DFT results

Compound  Symmetry  Method  Remark  Energy relative to the composition-weighted average of SnPb3Se4 and SnGe3Se4 in their Pm-3m forms [meV/atom]
SnPbGe2Se4  P4/mmm  MACE-MPA-0 (machine-learned potential)  doubtful: the cell and its end members may not have kept one structure  40.34